evGW0@r2SCAN run on HfSeHI [R3m, no. 160] finished: theoretical E_gap = 3.01 eV
hybrid DFT (HSE06) run on K2NaI3 [Immm], (100) surface, 9.5 Å film finished: theoretical E_gap = 4.30 eV
GAM run on (010) double perovskite calcium magnesium tungstate surface, film thickness 11.1 Å finished: theoretical E_gap = 2.40 eV
MGGAC run on (100) CaZrP surface [P4/nmm, no. 129], film thickness 14.4 Å finished: theoretical E_gap = 0.00 eV
hybrid DFT (HSE06) run on Ga3NAsSb [Imm2] finished: theoretical E_gap = 0.00 eV
DFT (PBEsol) run on (100) Hf₄Rh₃Zn surface [I4/mmm, no. 139], film thickness 6.9 Å finished: theoretical E_gap = 0.00 eV
hybrid DFT (HSE06) run on (11-20) Hf₃N surface [P6₃22, no. 182], film thickness 5.5 Å finished: theoretical E_gap = 0.00 eV
HSE06+D3 run on Sb2STe2 [Pm], sheet, 2 layers finished: theoretical E_gap = 0.77 eV
hybrid DFT (HSE06) run on Ru2CuAl3 [Pmma] finished: theoretical E_gap = 0.00 eV
BLYP run on Zr₃CoNi₂Al₃ [P-62m, no. 189] finished: theoretical E_gap = 0.00 eV
hybrid DFT (HSE06) run on CsCdAs [P4/nmm, no. 129] finished: theoretical E_gap = 0.83 eV
HSE12s run on (100) CsCu₂Cl₂I surface [P2₁/m, no. 11], film thickness 7.1 Å finished: theoretical E_gap = 3.79 eV
PBEsol+DMFT run on SnNi2Se3 [P-3m1] finished: theoretical E_gap = 0.00 eV
DFT (r2SCAN) run on TiNbAl [P6₃/mmc, no. 194] finished: theoretical E_gap = 0.00 eV
HISS run on PdNiF6 [R-3], (11-20) surface, 4.9 Å film finished: theoretical E_gap = 4.73 eV
rMS-RPBEl run on (100) TiAlN surface [I-4m2, no. 119], film thickness 6.2 Å finished: theoretical E_gap = 0.00 eV
hybrid DFT (HSE06) run on ScAg₃Zn₈ [P3m1, no. 156] finished: theoretical E_gap = 0.00 eV
LDA (VWN) run on Cu₂Ag₂Al₃ [P1, no. 1] finished: theoretical E_gap = 0.00 eV
MS-PBEl run on (100) HfTaAg surface [P4/nmm, no. 129], film thickness 13.5 Å finished: theoretical E_gap = 0.00 eV
DFT (PBEsol) run on Ta2MoGe2Si4 [C2], (001) surface, 13.2 Å film finished: theoretical E_gap = 0.00 eV
hybrid DFT (HSE06) run on (11-20) ordered Hf₀.₅Ti₀.₅NiSi surface [R3m, no. 160], film thickness 7.9 Å finished: theoretical E_gap = 0.42 eV
r2SCAN+rVV10 run on Nb₂Ir₂GaBi [I-42d, no. 122] finished: theoretical E_gap = 0.68 eV
HISS run on Y₅ScAsS₅ [P1, no. 1] finished: theoretical E_gap = 0.00 eV
HISS run on (100) Cu₂SiSe₃ surface [Cmc2₁, no. 36], film thickness 11.5 Å finished: theoretical E_gap = 2.50 eV